At the rev-vdW-DF2//r2SCAN+rVV10 level, Ti(OiPr)4 adsorbed on fluorinated monoclinic ZrO2(-111), with 18.0 F per nm² (coverage 0.56 per nm², intact) (remark: not checked against measurements; the surface is metastable, as it has a lower form; a bond of the surface opens) shows an energy of adsorption, negative when adsorption is favorable of -1.91 eV.